First-principles data

Within PBEsol, randomly distributed Si vacancies in VSi2 in #180 (c = 5.8/100 per lattice site, or 9% relative to Si sites only) is found to have an RMS atomic displacement from lattice sites of 0.08 Å and a largest principal strain against the perfect crystal at equal volume (in any cell, uncertain by up to 2 points) of 0.4 %.
Within PBEsol, randomly distributed Al vacancies in TiAl3 in #139 (D0₂₂ structure, 6.2 defects per 100 lattice sites, i.e. 8% of the Al sublattice) is found to have an RMS atomic displacement from lattice sites of 0.04 Å and a largest principal strain against the perfect crystal at equal volume (in any cell, uncertain by up to 2 points) of 0.3 %.
Randomly distributed Si vacancies in LuSi in #63 (c = 6.2/100 per lattice site, or 12% relative to Si sites only) was studied in PBEsol, where its RMS atomic displacement from lattice sites equals 0.05 Å and its largest principal strain against the perfect crystal at equal volume (in any cell, uncertain by up to 2 points) equals 2.0 %.
Within PBEsol, random substitution of silicon by carbon in NiSi in #62 (c = 12.0/100 per lattice site, or 24% relative to Si sites only) (remark: many defects may have changed form on relaxing; not fully relaxed) is found to have an RMS atomic displacement from lattice sites of 0.32 Å and a largest principal strain against the perfect crystal at equal volume (in any cell, uncertain by up to 2 points) of 2.3 %.
Random substitution of silicon by titanium in TiSi in #62 (c = 6.2/100 per lattice site, or 12% relative to Si sites only) was studied in PBEsol, where its RMS atomic displacement from lattice sites equals 0.15 Å and its largest principal strain against the perfect crystal at equal volume (in any cell, uncertain by up to 2 points) equals 2.9 %.
Random substitution of aluminum by copper in Al2Cu in #140 (c = 2.9/100 per lattice site, or 4% relative to Al sites only) was studied in PBEsol, where its RMS atomic displacement from lattice sites equals 0.05 Å and its largest principal strain against the perfect crystal at equal volume (in any cell, uncertain by up to 2 points) equals 1.2 %.
Within PBEsol, random substitution of aluminum by iridium in AlIr in #221 (c = 6.1/100 per lattice site, or 12% relative to Al sites only) (remark: a cell changed shape, which a film might not allow) is found to have an RMS atomic displacement from lattice sites of 0.18 Å and a largest principal strain against the perfect crystal at equal volume (in any cell, uncertain by up to 2 points) of 6.4 %.
Randomly distributed Ta vacancies in TaN in #225 (c = 12.0/100 per lattice site, or 24% relative to Ta sites only) was studied in PBEsol (remark: the perfect host distorts too; part may come from the host's own distortion), where its RMS atomic displacement from lattice sites equals 0.17 Å and its largest principal strain against the perfect crystal at equal volume (in any cell, uncertain by up to 2 points) equals 1.0 %.